Simulation summary

Formula, Space group, Functional, Remark, Energy of formation [eV per atom]
HfTaS2Te2, P2/m, PBE, doubtful: it includes the strain energy of another functional's geometry, -0.91